Calculations on a Zr atom (bonded to 1 N at 1.95 Å and 6 O at 2.12 to 2.37 Å; bonded to the added N; 1.5 Å into the orthorhombic Hf0.5Zr0.5O2 from the interface) at an O vacancy with added N (charge -1; 0.8 Å into the orthorhombic Hf0.5Zr0.5O2 from the interface) in a stack of orthorhombic Hf0.5Zr0.5O2(100) on amorphous SiO2 with HSE06 ΔSCF (remark: atoms' shifts narrowly missed their lab check; one small model of the interface; the alloy is an ordered stand-in) yield a Zr 3d binding energy shift with respect to the same atom without the defect of -1.07 eV. Calculations on Zr on In's site next to interstitial F in bixbyite In2O3 in Ia-3 (charge 0, on the In site with 6 O at 2.13 to 2.23 Å, atom: Zr with 6 O at 2.07 to 2.21 Å and 1 F at 2.12 Å, part of the defect) with r2SCAN ΔSCF (remark: such values missed their lab check, which had only other elements) yield a Zr 3d core-level binding energy shift relative to substitutional Zr on the In site in charge state +1 of -0.31 eV, an initial-state component of the Zr 3d XPS chemical shift, referenced to zirconium substituting for indium in the +1 charge state of -0.33 eV and a core-hole screening contribution to the Zr 3d binding-energy shift with respect to substitutional Zr_In with charge +1 of 0.02 eV. Calculations on a complex of a Cl atom occupying an O lattice site and a F atom occupying an O lattice site in baddeleyite (ZrO2) (charge 0, on the O site with 3 Zr at 2.05 to 2.16 Å, atom: Zr with 5 O at 2.11 to 2.26 Å, 1 F at 2.32 Å and 1 Cl at 2.46 Å, 2.3 Å from the defect) with HSE06 ΔSCF on r2SCAN geometries (remark: such values missed their lab check, which had only other elements) yield a Zr 3d binding energy shift with respect to the pristine bulk of -2.68 eV. With PBEsol ΔSCF on r2SCAN geometries, we obtain for a complex of an Y atom occupying a La lattice site and a Zr atom occupying a La lattice site in hexagonal La2O3 (charge -1, atom: Zr with 5 O at 2.08 to 2.16 Å, part of the defect) (remark: such values missed their lab check, which had only other elements) a Zr 3d core-level binding energy shift relative to substitutional Zr on the La site in charge state +1 of -1.48 eV.